cubic ordered Ta₀.₅Nb₀.₅Tc(1 1 0) surface [Fm-3m, No. 225], 6.8 Å film by PBE => mean nearest-neighbour (NN) spacing 2.695 Å, film thickness (nucleus to nucleus) 4.450 Å, shortest interatomic contact 2.662 Å
orthorhombic NiFeB₂(0 1 0) surface [Pmn2₁, No. 31], 15.3 Å film by PBEsol => mean nearest-neighbour (NN) spacing 1.949 Å, film thickness (nucleus to nucleus) 14.22 Å, shortest interatomic contact 1.807 Å